Simulation summary

MACE-MPA-0 (machine-learned potential) run on tetragonal InN₈Sc₄Y₃ (P4̄m2), neutral nitrogen-site vacancy (VN) (site 4 of 4), relative to the pure elements, supercell of 32 atoms finished: formation enthalpy = 2.34 eV